First-principles data

quartz (silicon dioxide) [P3221, #154], vacancy–Hf defect pair (VO–HfSi), spin-polarized, total moment 0 μB at charge state +2 and 1 μB at charge state +1, not the lowest-energy structure but a metastable one at charge state +1
functional: HISS
remark: it has rearranged away from the named sites; one charge is never the lowest (negative U); an unsure charge correction; such values missed their lab check
vertical optical emission energy, conduction band to defect, charge +2 before capture: 1.32 eV
E_abs for electron photoemission to the conduction band from q = +1 (vertical): 5.10 eV
photon energy of vertical emission on hole capture at charge +1, if radiative: 3.87 eV
vertical photoionization energy for hole emission from charge state +2: 7.66 eV

monoclinic hafnium dioxide [P21/c, #14], Cr-for-Hf substitution (CrHf), total magnetization (μB): 3 for q = -1, 4 for q = -2
functional: DD-r²SCAN
remark: such values missed their lab check
vertical optical emission energy, conduction band to defect, charge -1 before capture: 0.14 eV
E_abs for electron photoemission to the conduction band from q = -2 (vertical): 3.72 eV

beta-trisilicon tetranitride, vacancy–Si defect pair (VN–SiN), on N bonded to 3 Si at 1.73 Å on average and N bonded to 3 Si at 1.74 Å on average, magnetization 1 μB per cell at charge +3 and 0 μB per cell at charge +2
functional: DD-r²SCAN
remark: the pair isn't bound at some charges; such values missed their lab check
vertical optical emission energy, conduction band to defect, charge +3 before capture: 5.55 eV
vertical photoionization energy for hole emission from charge state +3: 1.40 eV

aluminium nitride, vacancy–Be defect pair (VAl–BeAl), spin-polarized, total moment 1 μB at charge state +1 and 0 μB at charge state 0, not the lowest-energy structure but a metastable one at charge state +1
functional: HISS
remark: the same atoms are lower as another defect; may be a broken-symmetry spin state; the spin is unsure; such values missed their lab check
vertical optical emission energy, conduction band to defect, charge +1 before capture: 4.32 eV
vertical photoionization energy for hole emission from charge state +1: 2.30 eV

4H-carborundum, vacancy–Cl defect pair (VC–ClC), C_k–C_k site pair, M(q = +3) = 0 μ_B, M(q = +2) = 1 μ_B, with the q = +3 state metastable
functional: r2SCAN
remark: such energies were too low in their lab check
vertical optical emission energy, conduction band to defect, charge +3 before capture: 1.46 eV
E_abs for electron photoemission to the conduction band from q = +2 (vertical): 2.59 eV
vertical photoionization energy for hole emission from charge state +3: 1.14 eV

elemental silicon, substitutional Rh (RhSi), total magnetization (μB): 0 for q = +1, 1 for q = 0
functional: DD-r²SCAN
remark: such values missed their lab check
vertical optical emission energy, conduction band to defect, charge +1 before capture: 0.42 eV
E_abs for electron photoemission to the conduction band from q = 0 (vertical): 0.75 eV
photon energy of vertical emission on hole capture at charge 0, if radiative: 0.40 eV
vertical photoionization energy for hole emission from charge state +1: 0.73 eV

magnesia, S-for-O substitution (SO), total magnetization (μB): 0 for q = +2, 1 for q = +1
functional: HSE06
remark: such energies were too low in their lab check
vertical optical emission energy, conduction band to defect, charge +2 before capture: 2.51 eV
vertical photoionization energy for hole emission from charge state +2: 4.03 eV

germanium, substitutional Cu (CuGe), total magnetization (μB): 1 for q = -2, 0 for q = -3
functional: HSE06
remark: such energies were too low in their lab check
vertical optical emission energy, conduction band to defect, charge -2 before capture: 0.10 eV
E_abs for electron photoemission to the conduction band from q = -3 (vertical): 0.26 eV
photon energy of vertical emission on hole capture at charge -3, if radiative: 0.53 eV
vertical photoionization energy for hole emission from charge state -2: 0.69 eV

α-aluminium oxide, Al vacancy (VAl), total magnetization (μB): 1 for q = -2, 0 for q = -3
functional: r2SCAN
remark: less sure for a partly filled level; such energies were too low in their lab check
vertical optical emission energy, conduction band to defect, charge -2 before capture: 5.28 eV
E_abs for electron photoemission to the conduction band from q = -3 (vertical): 6.42 eV
photon energy of vertical emission on hole capture at charge -3, if radiative: 0.73 eV
vertical photoionization energy for hole emission from charge state -2: 1.87 eV

hafnon (hafnium orthosilicate), Hf vacancy (VHf), total magnetization (μB): 0 for q = -2, 1 for q = -3
functional: r2SCAN
remark: a lower electronic state was found; one charge is never the lowest (negative U); less sure for a partly filled level; such energies were too low in their lab check
vertical optical emission energy, conduction band to defect, charge -2 before capture: 0.34 eV
E_abs for electron photoemission to the conduction band from q = -3 (vertical): 5.64 eV
photon energy of vertical emission on hole capture at charge -3, if radiative: 0.36 eV
vertical photoionization energy for hole emission from charge state -2: 5.65 eV

β-gallia, W-for-Ga substitution (WGa), Ga site surrounded by 6 O atoms averaging 2.00 Å away, m_tot(q = +2) = 1 μB, m_tot(q = +1) = 2 μB
functional: HSE06
remark: such energies were too low in their lab check
vertical optical emission energy, conduction band to defect, charge +2 before capture: 0.21 eV
E_abs for electron photoemission to the conduction band from q = +1 (vertical): 2.23 eV

hafnium zirconate [Pc, #7], Pt-for-Hf substitution (PtHf), spin-polarized, total moment 1 μB at charge state -1 and 0 μB at charge state -2, not the lowest-energy structure but a metastable one at charge state -1
functional: r2SCAN
remark: the host also self-traps holes; such energies were too low in their lab check
photon energy of vertical emission on hole capture at charge -2, if radiative: 0.49 eV
vertical photoionization energy for hole emission from charge state -1: 2.55 eV

monoclinic zirconium oxide [P21/c, #14], O vacancy (VO), oxygen site having 3 zirconium neighbours, mean distance 2.09 Å, excess of spin-up over spin-down worth 1 μB at charge +1 and 0 μB at charge 0, charge 0 relaxed to a metastable form
functional: HISS
remark: the host also self-traps holes; such values missed their lab check
photon energy of vertical emission on hole capture at charge 0, if radiative: 3.78 eV
vertical photoionization energy for hole emission from charge state +1: 5.72 eV

indium gallium zinc oxide [P2/m, #10], H–Li defect pair (H_i–Li_Zn), cation-ordered structure, total magnetic moment 1 μB for q = +1 and 0 μB for q = 0
functional: HISS
remark: such values missed their lab check
vertical optical emission energy, conduction band to defect, charge +1 before capture: 1.98 eV
vertical photoionization energy for hole emission from charge state +1: 2.06 eV

gallium(III) nitride, vacancy–F defect pair (VGa–FN), total magnetization (μB): 1 for q = 0, 0 for q = -1
functional: DD-r²SCAN
remark: such values missed their lab check
vertical optical emission energy, conduction band to defect, charge 0 before capture: 1.18 eV
E_abs for electron photoemission to the conduction band from q = -1 (vertical): 2.47 eV
photon energy of vertical emission on hole capture at charge -1, if radiative: 1.22 eV
vertical photoionization energy for hole emission from charge state 0: 2.51 eV

diamond (carbon), substitutional Be (BeC), total magnetization (μB): 1 for q = -1, 0 for q = -2
functional: DD-r²SCAN
remark: such values missed their lab check
vertical optical emission energy, conduction band to defect, charge -1 before capture: 2.82 eV
E_abs for electron photoemission to the conduction band from q = -2 (vertical): 3.54 eV
photon energy of vertical emission on hole capture at charge -2, if radiative: 2.05 eV
vertical photoionization energy for hole emission from charge state -1: 2.77 eV